## aluminium sulfide (Al2S3) (space group R-3c)
DFT-HSE06 results
calculated min. direct gap: 3.70 eV
measured: Al2S3 (α, P61): band gap 4.1 eV (300 K)